DFT results

Within HLE16, BaSrAgBi (space group F-43m) (remark: doubtful: the gap is so narrow that the bands may be inverted) is found to have a conduction-band effective mass of 0.18 m_e.
Within PBEsol, the magnesium zinc selenide Mg3Zn2Se5 (space group I-4m2) is found to have a conduction-band effective mass of 0.15 m_e.
Zn2SnGeO6 (space group R3) was studied in r²SCAN, where its conduction-band effective mass equals 0.24 m_e.
the sodium scandium copper chloride NaScCu2Cl6 (space group R-3) was studied in AM05 (remark: doubtful), where its conduction-band effective mass equals 2.96 m_e.